crystal; space group; system; method; remark; result
4H-SiC; -; (V(Si) + O(C)) complex, global-minimum configuration found for each charge state; hybrid DFT (HSE06); not checked against measurements; "relaxation volume (charge -1, Fermi level at the valence band top) 0.0 Å³; relaxation volume (charge -1, Fermi level at the conduction band bottom) -0.3 Å³; slope of the formation energy with tensile biaxial strain in the (001) plane (charge -1, Fermi level at the valence band top) 19 meV/%; slope of the formation energy with tensile strain under uniaxial stress along [100] (charge -1, Fermi level at the valence band top, minimum over orientations) -23 meV/%; slope of the formation energy with tensile strain under uniaxial stress along [100] (charge -1, Fermi level at the valence band top, maximum over orientations) 59 meV/%"
B2 RuAl; Pm-3m; Al on Ru's site; DFT (r2SCAN); not checked against measurements; "relaxation volume 3.1 Å³; slope of the formation energy with tensile biaxial strain in the (001) plane -46 meV/%; slope of the formation energy with tensile strain under uniaxial stress along [100] -16 meV/%"
C54-TiSi₂; -; Ge(Ti); RPBE; not checked against measurements; "relaxation volume 6.6 Å³; slope of the formation energy with tensile biaxial strain in the (001) plane -16 meV/%; slope of the formation energy with tensile strain under uniaxial stress along [100] 21 meV/%"
cubic diamond (C); -; Asᵢ, in the energetically most favorable arrangement on its migration route; DFT-PBEsol; the same calculation in r2SCAN missed its lab check; "relaxation volume (charge +1, Fermi level at the valence band top) 21.0 Å³; relaxation volume (charge +1, Fermi level at the conduction band bottom) 21.8 Å³"
wurtzite ZnO; P6₃mc; Cᵢ, in the energetically most favorable arrangement on its migration route; DFT (r2SCAN); "a rival form or path lies close; not checked against measurements"; "relaxation volume (charge +2, Fermi level at the valence band top) 22.9 Å³; relaxation volume (charge +2, Fermi level at the conduction band bottom) 26.2 Å³"
cubic GaAs; -; V(As), global-minimum configuration found for each charge state; DD-r2SCAN; -; "relaxation volume (charge +1, Fermi level at the valence band top) -7.2 Å³; relaxation volume (charge +1, Fermi level at the conduction band bottom) 11.1 Å³; slope of the formation energy with tensile biaxial strain in the (001) plane (charge +1, Fermi level at the valence band top, minimum over orientations) 15 meV/%; slope of the formation energy with tensile biaxial strain in the (001) plane (charge +1, Fermi level at the valence band top, maximum over orientations) 86 meV/%; slope of the formation energy with tensile strain under uniaxial stress along [110] (charge +1, Fermi level at the valence band top, minimum over orientations) -12 meV/%; slope of the formation energy with tensile strain under uniaxial stress along [110] (charge +1, Fermi level at the valence band top, maximum over orientations) 97 meV/%"
Ru; P6₃/mmc; Sc(Ru); DFT (r2SCAN); -; "relaxation volume (216-site supercell) 5.2 Å³; distance from the defect atom to the nearest Ru atom 2.70 Å; Bader charge of the Sc defect atom 1.50 e"
Al₃Sc; Pm3̄m; Cl(Sc); DFT (r2SCAN); -; "relaxation volume (216-site supercell) 5.8 Å³; distance from the defect atom to the nearest Al atom 2.86 Å; Bader charge of the Cl defect atom -1.07 e"
bixbyite In2O3; Ia-3; C on O's site next to interstitial H, in its lowest form at each charge; DD-r2SCAN; not checked against measurements; "relaxation volume (charge +1, Fermi level at the valence band top) 8.2 Å³; relaxation volume (charge +1, Fermi level at the conduction band bottom) 13.9 Å³; slope of the formation energy with tensile biaxial strain in the (001) plane (charge +1, Fermi level at the valence band top, minimum over orientations) -192 meV/%; slope of the formation energy with tensile biaxial strain in the (001) plane (charge +1, Fermi level at the valence band top, maximum over orientations) 98 meV/%; slope of the formation energy with tensile strain under uniaxial stress along [110] (charge +1, Fermi level at the valence band top, minimum over orientations) -124 meV/%; slope of the formation energy with tensile strain under uniaxial stress along [110] (charge +1, Fermi level at the valence band top, maximum over orientations) 48 meV/%"
Ru₂Al₃; I4/mmm; off-center substitutional F at the Al site, Al site, Wyckoff 4e; DFT (r2SCAN); -; "relaxation volume (245-site supercell) -1.0 Å³; distance from the defect atom to the nearest Al atom 2.02 Å; displacement of the F defect atom from the center of its site 0.93 Å; Bader charge of the F defect atom -0.93 e"
wurtzite AlN; P6₃mc; V(Al), global-minimum configuration found for each charge state; DFT (r2SCAN); not checked against measurements; "relaxation volume (charge -2, Fermi level at the valence band top) 5.2 Å³; relaxation volume (charge -2, Fermi level at the conduction band bottom) -8.3 Å³; slope of the formation energy with tensile biaxial strain in the (001) plane (charge -2, Fermi level at the valence band top) -324 meV/%; slope of the formation energy with tensile strain under uniaxial stress along [100] (charge -2, Fermi level at the valence band top, minimum over orientations) -137 meV/%; slope of the formation energy with tensile strain under uniaxial stress along [100] (charge -2, Fermi level at the valence band top, maximum over orientations) -105 meV/%"
hexagonal La₂O₃; -; Sc(La), global-minimum configuration found for each charge state; hybrid DFT (HSE06); not checked against measurements; "relaxation volume (charge +1, Fermi level at the valence band top) -2.1 Å³; relaxation volume (charge +1, Fermi level at the conduction band bottom) -1.3 Å³"